interstitial H in amorphous InGaZnO4 (cooled at 3 K/ps), charge -1, as a hydroxyl whose O is bonded to In at 2.18 Å, In at 2.26 Å, with the next O 1.89 Å from H
functional: r²SCAN
remark: a learned potential made the glass; this method's wavenumbers just missed their lab check
harmonic O–H stretch wavenumber: 3513 cm^-1
oxygen–hydrogen bond length: 0.975 Å
q_Bader(H): 0.57 e

In-Zn-O in the amorphous phase (In:Zn at. ratio 1:3), Zn atom (bonded to 4 O; 2.50 Å from the defect) at interstitial H (charge +1; as a hydroxyl; nearest metals Zn at 2.5 Å, In at 2.6 Å, Zn at 2.6 Å, Zn at 2.6 Å and Zn at 2.6 Å)
functional: LAK on r2SCAN geometries
remark: such values missed their lab check; a learned potential made the glass
⁶⁷Zn quadrupole coupling C_Q (eQV_zz/h): -22.9 MHz

first intermediate of Si–Ge bond scission in SiH(GeH3)(SiH3)-GeH3 (SiGe cluster model) by aqueous HF2⁻, 3 further explicit waters, etchant at 1 mol/L, associative path; at this point: adduct
functional: ωB97M-V/SMD//B3LYP-D4
Si(central)–Ge(leaving) Wiberg index: 0.72
central Si atomic charge (IAO): 0.46 e
net atomic charge of the leaving Ge from IAO population analysis: -0.02 e
Wiberg bond order of the new Si–F bond: 0.30

isolated Rh adatom on Rh(111)
functional: GGA-PBEsol
remark: functionals disagree on its spin
distance to the closest Rh atom at the transition state for the easiest surface hop: 2.39 Å
elevation above the unadsorbed surface's outermost atom at the activated state of the easiest hop: 1.91 Å
atoms-in-molecules (AIM) charge at the saddle point of the minimum-barrier hop: 0.02 e
abs(ms) of the adatom from Hirshfeld partitioning, saddle point of the lowest-barrier hop: 0.00 μ_B

an isolated pair of neutral Al and Cu atoms, lowest electronic state found, relative to the separate atoms
functional: scalar-relativistic CCSD(T)
remark: not checked against measurements
pair potential V(r) at r = 0.2 Å: 7200.4 eV
pair potential V(r) at r = 0.25 Å: 4577.5 eV
pair potential V(r) at r = 0.3 Å: 2987.5 eV
pair potential V(r) at r = 0.35 Å: 2021.7 eV
pair potential V(r) at r = 0.4 Å: 1411.7 eV
pair potential V(r) at r = 0.45 Å: 1011.4 eV

gaseous SnCl2(OH2), name: aquadichlorotin
functional: r2SCAN-D4//ωB97X-D3(BJ)
remark: not checked against measurements
vertical ionization potential: 9.54 eV
AIE: 9.02 eV
vertical electron affinity: 0.36 eV
EA (adiabatic, anion made up of loosely associated fragments): 1.42 eV
negative-ion vertical detachment energy (ion made up of loosely held fragments): 2.16 eV

CH3C* + O* → CH2C* + OH* step on the (10-15) surface of Ru
functional: harmonic transition-state theory on optB88-vdW//rev-vdW-DF2
remark: the same calculation in rev-vdW-DF2 missed its lab check on barriers
lg(kf/s⁻¹) at 200 °C, site-normalised, unit coverages: 1.1
lg(kf/s⁻¹) at 300 °C, site-normalised, unit coverages: 3.0
lg(kf/s⁻¹) at 400 °C, site-normalised, unit coverages: 4.3
common logarithm of the rate constant of the back reaction in s⁻¹ per site, at 300 °C and unit coverages: 2.8

β-Si3N4 in P63/m, Y on Si's site, charge -1, no free-carrier scattering, averaged over directions
functional: HSE06 (partly with r2SCAN force constants) + T-matrix and Boltzmann transport
remark: the same calculation in r2SCAN missed its lab check on dopants that give free carriers; the defect's scattering is probably a little low; this method makes the pure crystal's conductivity far too high; a defect's relative effect may be much too large
n_defect for a 10% reduction in κL at 300 K: 1.6e+18 cm⁻³
n_defect for a 50% reduction in κL at 300 K: 2.4e+19 cm⁻³

decomposition of adsorbed cyclo[CH(SiCl2)CHCHCHCH] to adsorbed cyclo[CH(SiCl)CHCHCHCH] and adsorbed Cl on Si-terminated tetragonal MoSi2(112)
functional: rev-vdW-DF2
remark: the surface itself rearranges
length of the breaking Si-Cl bond in the transition state: 2.92 Å
magnitude of the TS imaginary frequency with the slab atoms held fixed: 84 cm^-1
net charge on the adsorbate at the saddle point (Bader partitioning): -2.73 e
zero-point energy correction to the forward activation energy: -0.02 eV

the gas-phase dissociative ionization e⁻ + SiCl2(NEtMe) → SiCl(NEtMe)⁺ + Cl + 2 e⁻
functional: CCSD(T)//ωB97X-D3(BJ)
remark: not checked against measurements
thermodynamic energy threshold E_thr at 0 K: 11.08 eV

ferroelectric o-phase (Pca21) Hf0.5Zr0.5O2 (111) layer between two grounded Ru (0001) contacts, 6 cation planes thick, ordered alloy, hcp Ru strained to fit the film, abrupt single-domain model, polarization counted from cubic fluorite, with 1 O removed for each outermost cation at its top interface, polarized away from the top interface
functional: PBEsol with a finer k-mesh on r2SCAN+rVV10 geometries
remark: not checked against measurements; includes any change in the interface's reconstruction
reduction energy of the stoichiometric interface (relative to O2 at 0 K, uncorrected): 3.86 eV per O removed

elementary step CH3CHCH* → CH3CCH* + H* on the Si-terminated (011) surface of PtSi (axes b < a < c)
functional: rev-vdW-DF2
length of the breaking C-H bond in the transition state: 1.38 Å
magnitude of the TS imaginary frequency with the slab atoms held fixed: 842 cm^-1
net charge on the adsorbate at the saddle point (Bader partitioning): -0.99 e
zero-point energy correction to the forward activation energy: -0.17 eV